compound; space group; system; method; work function [eV]
Hf2N; Pnnm; (110) surface, ending in Hf over Hf and 2 N; r²SCAN; 3.57